Calculated properties

Lu2Sc4WN8 (Imm2), (110) surface / DFT (r2SCAN) / surface energy: 2.21 J/m²
η-Ti₃Cr₃O(110), no spin / DFT (PBEsol) / surface energy: 2.72 J/m²
Mg₂PdAu₅Zn₂Al₂(112̄0) (P3̄m1) / DFT (r2SCAN) / surface energy: 0.88 J/m²
Sc3AlO6 (R-3), (11-20) surface / DFT (r2SCAN) / surface energy: 1.65 J/m²
Nb₆Tc₇Al(404̄1) (R3̄) / DFT (r2SCAN) / surface energy: 3.15 J/m²
Ti₆ZnAl(0001) (P6̄m2) / DFT (r2SCAN) / surface energy: 1.95 J/m²
Cs2AuH2 (R-3m), (01-18) surface / r2SCAN+rVV10 / surface energy: 0.09 J/m²
Cs8(NO2)(N3)7 (P42cm), (211) surface / DFT (r2SCAN) (remark: perhaps lowered by a distortion) / surface energy: 0.17 J/m²
Co9Ga8Sn2 (P4/mmm), (001) surface / DFT (r2SCAN) / surface energy: 0.48 J/m²
Pb₂AlNbO₆(210) (Fm3̄m) / DFT (r2SCAN) / surface energy: 0.93 J/m²
Zr₂O₂Te(101̄0) (P3̄m1) / DFT (r2SCAN) / surface energy: 0.72 J/m²
Cu₂ZnSiO₄(110) (I4̄2d) / DFT (r2SCAN) / surface energy: 1.15 J/m²